amorphous SiO2 with 4.1 OH per 100 Å² of surface, reaction O-[C3H9Si]* + Zr(NMe2)4 → O-Zr(NMe2)3* + [C3H9Si]NMe2 (Zr(NMe2)4 = tetrakis(dimethylamido)zirconium) at a full inhibitor layer of (dimethylamino)trimethylsilane (bound by SiMe3(NMe2) + H* → SiC3H9* + C2H7N; 2.8 per nm²), less one molecule per cell,, 1.45 nm² cell, gas at 10 Pa
functional: transition-state theory on rev-vdW-DF2//r²SCAN+rVV10
remark: not checked against measurements; one patch of a glass that a learned potential made; the slab has a lower form; with estimated vibrations
log10 of the site-normalised net rate (s⁻¹) at 150 °C, parallel reactions not considered: -27.1
log10 of the site-normalised net rate (s⁻¹) at 250 °C, parallel reactions not considered: -22.9
log10 of the site-normalised net rate (s⁻¹) at 350 °C, parallel reactions not considered: -20.1

clean W(110) surface, reaction MoCl5 → MoCl5* (between the inhibitors) at a full inhibitor layer of 1-hexene (bound by BuCHCH2 → C6H11* + ½ H2; 3.4 per nm²), 1.48 nm² cell, gas at 10 Pa
functional: transition-state theory on optB88-vdW//r²SCAN+rVV10
remark: not checked against measurements; from a constrained structure, not a true saddle; the adsorbed precursor is ionized, so this holds only at about one per cell; the inhibitors move aside, over an unknown barrier; the top may be a constrained point on the way into the layer; with estimated vibrations
log10 of the site-normalised net rate (s⁻¹) at 250 °C, parallel reactions not considered: 3.2
log10 of the site-normalised net rate (s⁻¹) at 400 °C, parallel reactions not considered: 4.1
log10 of the site-normalised net rate (s⁻¹) at 550 °C, parallel reactions not considered: 4.0

amorphous Al2O3 with 7.2 OH per 100 Å² of surface, reaction PH3 → PH2* + H*, 1.11 nm² cell, gas at 10 Pa
functional: transition-state theory on rev-vdW-DF2//r²SCAN+rVV10
remark: this method missed its lab check on sticking probabilities; includes a surface proton's move; one patch of a glass that a learned potential made; the product can fall back, so it assumes a further step that takes 1 s; the slab has a lower form; with estimated vibrations
log10 of the site-normalised net rate (s⁻¹) at 150 °C, parallel reactions not considered: -27.7
log10 of the site-normalised net rate (s⁻¹) at 250 °C, parallel reactions not considered: -24.5
log10 of the site-normalised net rate (s⁻¹) at 350 °C, parallel reactions not considered: -22.2
log10 of the site-normalised net rate (s⁻¹) at 450 °C, parallel reactions not considered: -20.6

a-Si3N4 with an areal density of 4.3 per nm² for NH2 and 4.3 per nm² for NH, reaction N-H* + HfCp(NMe2)3 → N-Hf(C5H5)(NMe2)2* + HNMe2 (HfCp(NMe2)3 = (cyclopentadienyl)tris(dimethylamido)hafnium) at a full inhibitor layer of butyltrihydroxysilane (bound by Si(nBu)(OH)3 + NH2* → SiC4H11O3* + NH3; 3.4 per nm²), 1.16 nm² cell, gas at 10 Pa
functional: transition-state theory on ωB97M-V//r²SCAN+rVV10
remark: not checked against measurements; from a constrained structure, not a true saddle; its edge-sharing tetrahedra may be unusually reactive; one patch of a glass that a learned potential made; the final products' energy is unknown; the slab has a lower form; with estimated vibrations
log10 of the site-normalised net rate (s⁻¹) at 150 °C, parallel reactions not considered: -75.1
log10 of the site-normalised net rate (s⁻¹) at 250 °C, parallel reactions not considered: -61.6
log10 of the site-normalised net rate (s⁻¹) at 350 °C, parallel reactions not considered: -52.4